| crystal | symmetry | case | functional | remark | result |
|---|---|---|---|---|---|
| Mg6NiPtPd4 | I4/mmm, no. 139 | +1.6% uniaxial strain along [001], other dimensions held | DFT (LDA) | - | density of states N(E) averaged over approximately EF ± 0.4 eV 0.310 states/eV per atom |
| TiPdPtIn | F-43m, no. 216 | - | DFT-HSE06 | - | heat of formation -0.82 eV atom⁻¹ |
| ordered Mg0.8Zn0.2O | Immm, no. 71 | -3% biaxial strain in the (010) plane | DFT-HSE06 | - | calculated bandgap 5.62 eV |
| SrAlSi2 | P-3m1, no. 164 | - | SG4 | - | calculated bandgap 0.00 eV |
| ordered RbGaSi0.5Ge0.5 | P-6m2, no. 187 | - | BEEF-vdW | - | heat of formation -0.15 eV atom⁻¹ |
| CdAlSiN3 | P21 | +3% biaxial strain in the (100) plane, other dimensions held | DFT-HSE06 | - | calculated bandgap 2.98 eV |
| GeSi5C6 | P-4m2 | - | DFT-PBEsol | - | lowest Γ-point phonon frequency excluding acoustic modes (imaginary reported as negative) 163.9 cm⁻¹; mean phonon thermal conductivity κph at a temperature of 300 K 189.4 W/(m·K); κL (⊥ c, 300 K) 231.2 W/(m·K); isotropic average of the lattice thermal conductivity tensor at 300 K in the absence of isotopic disorder 241.6 W/(m·K) |
| IrSbP | P21/c, no. 14 | +3% biaxial strain in the (001) plane, other dimensions held | DFT-r2SCAN | doubtful | ε∞ (isotropic average) 19.43; n∞ (orientational average) 4.408 |
| TaCu3 | P4/mmm, no. 123 | - | rSCAN | - | density of states N(E) averaged over approximately EF ± 0.2 eV 0.613 states/eV per atom; ⟨vF⟩ 4.991 10⁵ m/s |
| Ca2Ga4SO7 | R3m, no. 160 | - | DFT-r2SCAN | without LO-TO splitting | highest phonon wavenumber at q = 0 (without LO–TO splitting) 691 cm⁻¹ |
| TaWMo2N4 | P-3m1, no. 164 | at 12 GPa | DFT-r2SCAN | - | room-temperature resistivity 14.2 micro-ohm cm |
| HfTi5C6 | P-3m1 | - | DFT-PBEsol | - | heat of formation -0.91 eV atom⁻¹ |